Calculated properties

Compound & Symmetry & Method & Formation energy [eV/atom] \\
\hline
HfNiCuAl & #164 & DFT (r2SCAN) & -0.5 \\
La3Hf & #139 & DFT (r2SCAN) & 0.2 \\
CaTiNbIr2 & I-4m2 & DFT (r2SCAN) & -0.7 \\
Mg2AuInS4 & #121 & DFT (r2SCAN) & -1.0 \\
Cs2KPuBr5 & #36 & r2SCAN+U & -2.0 \\
Li4Ba3Sb4 & #71 & r2SCAN+rVV10 & -1.1 \\
Au10ZnIn6 & #12 & DFT (r2SCAN) & -0.2 \\
SmYO2S & P3m1 & DFT (r2SCAN) & -3.5 \\
CaCoAs2 & P4/nmm & DFT (r2SCAN) & -0.7 \\
LaCo3Cr4O12 & #204 & r2SCAN+U & -2.1 \\
SrNiUSe3 & #63 & DFT (r2SCAN) & -1.5 \\
Tl2NiPu3O12 & #12 & DFT (r2SCAN) & -2.0 \\
CaPd4AuSn2 & #166 & DFT (r2SCAN) & -0.5 \\
Sc12RuIn3 & P4/mmm & DFT (r2SCAN) & -0.3 \\
TiMn4Pt15 & #123 & DFT (r2SCAN) & -0.6 \\
CaZnGe & #62 & DFT (r2SCAN) & -0.6 \\
CsCrAs2O7 & #14 & r2SCAN+U & -1.8 \\
Ca3Mg & #221 & DFT (r2SCAN) & 0.0 \\
Ba2YCo2F11 & #145 & r2SCAN+U & -3.5 \\
Rb2YbTe2 & #72 & r2SCAN+rVV10 & -1.4 \\
Ba8As3NI4 & #166 & r2SCAN+rVV10 & -1.6 \\
GdBr3·6H2O & #13 & r2SCAN+rVV10 & -1.3 \\
Ba3Ni3Ga8 & #71 & DFT (r2SCAN) & -0.4 \\
TiNbAl6 & #123 & DFT (r2SCAN) & -0.5 \\
Hf2Pd3 & #12 & DFT (r2SCAN) & -0.7 \\
In2PaCl6 & #14 & r2SCAN+rVV10 & -1.7 \\
La2Pd4Zn3Ge & P-4m2 & DFT (r2SCAN) & -0.7 \\
Sc2HfRu3Si3 & #38 & DFT (r2SCAN) & -1.0 \\
Ag2Zn2Ga & #127 & DFT (r2SCAN) & 0.1 \\
La6Ru2In & C2/m & DFT (r2SCAN) & -0.3 \\
LaPdAuSn & P-3m1 & DFT (r2SCAN) & -0.8 \\
SrInMoF6 & P-31c & r2SCAN+U & -3.0 \\